First-principles data

Crystal  Case  Theory  Remark  ¹⁷O isotropic hyperfine coupling constant [MHz]  ¹⁷O dipolar hyperfine coupling T (A∥ = a_iso + 2T) [MHz]  ¹⁷O NQCC [MHz]  Voronoi atomic spin population ρ [electrons]
monoclinic zirconium dioxide  Se_O, charge +1, spin 1/2, on the O site with 3 Zr at a mean 2.09 Å, about C1 symmetry, nucleus: O with 3 Zr at 2.09 to 2.20 Å, 2.58 Å from the atom with the most spin  DD-PBE0 on HSE06 geometries  this charge is never the stable one  -11.6  -7.32  -1.28  0.045